DFT results

[r2SCAN+rVV10] OH-terminated m-HfO2(-111) (terminal OH: 2.3 nm⁻², bridging OH: 2.3 nm⁻²), C atom (bonded to 3 H and C; one of 4 alike) of intact adsorbed SiH3(NiPr2), adsorbate coverage of 0.76 per nm²: internuclear distance of the carbon-hydrogen bond = 1.09 Å, carbon–carbon bond length = 1.53 Å, height z (z = 0 at the top heavy atom of the adsorbate-free surface) = 3.1 Å
[r2SCAN+rVV10] gaseous tris(diethylamido)gallium (Ga(NEt2)3), C atom (bonded to 2 H, N and C; one of 6 alike), in the isolated-molecule limit: internuclear distance of the carbon-hydrogen bond = 1.10 Å, internuclear distance of the carbon-nitrogen bond = 1.45 Å, carbon–carbon bond length = 1.52 Å
[r2SCAN+rVV10] Ru(0001) (clean surface), C atom (in C4H11OSi; bonded to 3 H and C) of reacted SiMe3(OEt) (split into C4H11OSi (on Ru) and CH3 (on Ru)), adsorbate coverage of 0.99 per nm² (remark: other products may be lower): internuclear distance of the carbon-hydrogen bond = 1.09 Å, carbon–carbon bond length = 1.51 Å, height z (z = 0 at the top heavy atom of the adsorbate-free surface) = 4.1 Å
[r2SCAN+rVV10] (101) face of alpha-cristobalite SiO2 carrying 4.9 hydroxyls per square nanometre as single silanols, C atom (bonded to 3 H and C; one of 3 alike) of intact adsorbed Y(MeCp)3, adsorbate coverage of 0.61 per nm²: internuclear distance of the carbon-hydrogen bond = 1.09 Å, carbon–carbon bond length = 1.50 Å, height z (z = 0 at the top heavy atom of the adsorbate-free surface) = 5.8 Å